Calculated properties

## Ba5TlBi2 (I4/mcm), temperature: 400
PET-MAD, by heating in classical dynamics results
transition temperature Ttr for the first symmetry change of the mean structure (uMLIP molecular dynamics): 100 K

## rhombohedral W3TiCs2O12 (R-3m, no. 166), temperature: 1200
PET-MAD, by heating in classical dynamics results
transition temperature Ttr for the first symmetry change of the mean structure (uMLIP molecular dynamics): 600 K